We ran rev-vdW-DF2 on the reaction NiCl* → Ni* + Cl* on Al/Ni-terminated NiAl(110) precovered with 6.4 CH per nm² (0.94 nm² cell) (remark: this method missed its lab check on clean surfaces' barriers; the surface itself rearranges; the layer rearranges into a lower form than its reference; the layer has a lower arrangement that the search missed; counts from the reactant's rearranged layer) and found that its activation barrier relative to the adsorbed reactant is 0.30 eV.
We ran optB88-vdW//rev-vdW-DF2 on RhCl2* → RhCl* + Cl* on Rh(211) precovered with 5.6 CO/nm² (slab area 1.07 × 10⁻¹⁴ cm² per cell) (remark: the same calculation in rev-vdW-DF2 missed its lab check on clean surfaces' barriers) and found that its activation barrier relative to the adsorbed reactant is 0.43 eV, its E_TS − E(separately adsorbed products) is 0.34 eV and its difference in gas-referenced transition-state energy between the covered and clean surfaces (covered − clean) is 0.73 eV.
When the reaction cyclo[C(CH2CH3)CH2CH2CH2CH]* → cyclo[C(CH2CH3)CH2CH2CHCH]* + H* on Si-terminated CoSi2(111) is calculated with optB88-vdW//rev-vdW-DF2 (remark: the same calculation in rev-vdW-DF2 missed its lab check), the activation barrier relative to the adsorbed reactant is 0.95 eV and the apparent activation energy relative to the gas-phase reactant is 0.12 eV.
We ran r2SCAN+rVV10//rev-vdW-DF2 on the elementary step Ta(CH3)3Cl2* + * → Ta(CH3)2Cl2* + CH3* on Si-terminated TaSi2(10-12) (remark: the same calculation in rev-vdW-DF2 missed its lab check) and found that its activation barrier relative to the adsorbed reactant is 0.32 eV and its apparent activation energy relative to the gas-phase reactant is -0.94 eV.
We ran RPBE//rev-vdW-DF2 on the elementary step SiCl(CH3)3* + * → Si(CH3)3* + Cl* on Mo(110) (remark: the reactant is unbound in this method, so this means little) and found that its activation barrier relative to the adsorbed reactant is 0.62 eV.
When Mo(NH3)(CO)2* dissociation to Mo(NH2)(CO)2* and H* on the Mo/N termination of β-Mo2N(001) is calculated with r2SCAN+rVV10//rev-vdW-DF2 (remark: the same calculation in rev-vdW-DF2 missed its lab check; the surface itself rearranges), the activation barrier relative to the adsorbed reactant is 1.09 eV.
We ran rev-vdW-DF2 on the elementary step AlF2* + * → AlF* + F* on W(110) (remark: this method missed its lab check) and found that its activation barrier relative to the adsorbed reactant is 0.50 eV.
When the reaction SiI* → I* + Si* on Si/Ti-terminated C54-TiSi2(131) (axes a < b < c) is calculated with r2SCAN+rVV10//rev-vdW-DF2 (remark: the same calculation in rev-vdW-DF2 missed its lab check; the surface itself rearranges), the activation barrier relative to the adsorbed reactant is 0.52 eV.
When the dissociation step *CNH2 → *NH2 + *C on the Si-terminated (10-12) facet of NbSi2 is calculated with RPBE//rev-vdW-DF2 (remark: the surface itself rearranges), the activation barrier relative to the adsorbed reactant is 1.03 eV.
When dissociation of adsorbed cyclo[C(C)CHCHCHCH] into cyclo[C(C)CCHCHCH]* and H* on Ru(0001) is calculated with r2SCAN+rVV10//rev-vdW-DF2 (remark: the same calculation in rev-vdW-DF2 missed its lab check), the activation barrier relative to the adsorbed reactant is 0.84 eV.
We ran rev-vdW-DF2 on the elementary step CH3NHCH* + * → CH3NHC* + H* on Co(0001) (remark: this method missed its lab check) and found that its activation barrier relative to the adsorbed reactant is 0.14 eV.
We ran optB88-vdW//rev-vdW-DF2 on C2H4* → CH2CH* + H* on N-precovered Al/Sc-terminated Al3Sc(111) (13.8 N/nm²) (slab area 1.16 × 10⁻¹⁴ cm² per cell) (remark: the same calculation in rev-vdW-DF2 missed its lab check on clean surfaces' barriers; the surface itself rearranges; the layer rearranges into a lower form than its reference; the layer has a lower arrangement that the search missed; the barrier may be too high, as the path starts above the reactants' lowest state; counts from the reactant's rearranged layer; the top may be too high, as its layer is in a higher form than the reactant's; the layer is metastable) and found that its activation barrier relative to the adsorbed reactant is 2.02 eV.
When OH* → H* + O* on Ir(111) is calculated with RPBE//rev-vdW-DF2, the activation barrier relative to the adsorbed reactant is 0.97 eV.
We ran optB88-vdW//rev-vdW-DF2 on *AlH3Cl → *AlH2Cl + *H on Al3Ti(110) (Al-terminated) (remark: the same calculation in rev-vdW-DF2 missed its lab check; the saddle is mainly another motion than the bond's breaking) and found that its activation barrier relative to the adsorbed reactant is 0.19 eV.
We ran RPBE//rev-vdW-DF2 on the dissociation of adsorbed cyclo[CH(SiCl)CHCHCHCH] into adsorbed Cp and SiCl on Si-terminated RhSi(011) (MnP structure, axes b < a < c) and found that its activation barrier relative to the adsorbed reactant is 0.51 eV.
We ran r2SCAN+rVV10//rev-vdW-DF2 on the reaction Ni(acac)2* → Ni(acac)* + acac* on Ni/Si-terminated NiSi(111) (acac: acetylacetonate) (remark: the same calculation in rev-vdW-DF2 missed its lab check; an adsorbed state has a lower form, perhaps behind a barrier; DFT didn't follow the whole path; the top lies below the separated reactants or products) and found that its activation barrier relative to the adsorbed reactant is -0.23 eV.
We ran optB88-vdW//rev-vdW-DF2 on the reaction cyclo[CH2CH2CH2CH2CHCH]* → cyclo[CH2CH2CH2CHCHCH]* + H* on Al-terminated γ-TiAl(110) (remark: the same calculation in rev-vdW-DF2 missed its lab check) and found that its activation barrier relative to the adsorbed reactant is 1.23 eV and its apparent activation energy relative to the gas-phase reactant is 0.58 eV.
We ran optB88-vdW//rev-vdW-DF2 on C2H6* → 2 CH3* on Al/Co-terminated CoAl(110) (remark: the same calculation in rev-vdW-DF2 missed its lab check; only an estimate, as no saddle converged) and found that its activation barrier relative to the adsorbed reactant is 2.54 eV and its apparent activation energy relative to the gas-phase reactant is 2.27 eV.
We ran r2SCAN+rVV10//rev-vdW-DF2 on *CO2 → *CO + *O on Mo5Si3(110) (Si-terminated) (remark: the same calculation in rev-vdW-DF2 missed its lab check) and found that its activation barrier relative to the adsorbed reactant is 0.59 eV and its apparent activation energy relative to the gas-phase reactant is -0.12 eV.
We ran rev-vdW-DF2 on the reaction SiCl3F* → SiCl3* + F* on Mo/Si-terminated tetragonal MoSi2(110) (remark: this method missed its lab check; only an estimate, as no saddle converged) and found that its activation barrier relative to the adsorbed reactant is 0.98 eV and its apparent activation energy relative to the gas-phase reactant is -0.81 eV.
When the elementary step Ru(CO)2* + * → Ru(CO)* + CO* on Al-terminated RuAl(100) is calculated with RPBE//rev-vdW-DF2, the activation barrier relative to the adsorbed reactant is 2.21 eV.
We ran RPBE//rev-vdW-DF2 on the reaction Ni(EtCp)* → Ni(cyclo[C(CHCH3)CHCHCHCH])* + H* on Si-terminated NiSi2(111) and found that its activation barrier relative to the adsorbed reactant is 0.94 eV.
We ran rev-vdW-DF2 on the reaction cyclo[C(CH)CCHCHCH]* → cyclo[C(CH)CCCHCH]* + H* on Si-terminated PtSi(011) (axes b < a < c) (remark: this method missed its lab check) and found that its activation barrier relative to the adsorbed reactant is 2.08 eV.
We ran optB88-vdW//rev-vdW-DF2 on the reaction AlH(CH3)2* → Al(CH3)2* + H* on Al-terminated θ-CuAl2(001) precovered with 15.7 Al per nm² (1.46 nm² cell) (remark: the same calculation in rev-vdW-DF2 missed its lab check on clean surfaces' barriers; the surface itself rearranges) and found that its activation barrier relative to the adsorbed reactant is 0.37 eV, its E_TS − E(separately adsorbed products) is 0.18 eV, its apparent activation energy relative to the gas-phase reactant is -1.05 eV and its difference in gas-referenced transition-state energy between the covered and clean surfaces (covered − clean) is 0.08 eV.